Simulation summary

According to vdW-DF3-opt2, the (100) surface of NbCu2 [#139] (6.8 Å slab) has a work function of 4.60 eV.